Computed values

N substituting for O at the 180° domain wall on (010) in ferroelectric orthorhombic (Pca2_1) HfO2 (unflipped tetragonal distortion, zero polar-layer shift across the wall, q = -1, defect at x = 0.25, y = 0.25, z = 0.25 of the nonpolar parent cell, 4-fold O site, areal density 1/(53 Å²) on the wall) was studied in r²SCAN+rVV10, where its d_min(N) at the lowest-energy domain-wall site equals 2.08 angstrom, its Bader charge of N at its most stable site at the domain wall equals -1.73 e, its shortest bond length of N in the energetically favored domain equals 2.08 angstrom and its q_Bader(N) in the preferred domain equals -1.73 e.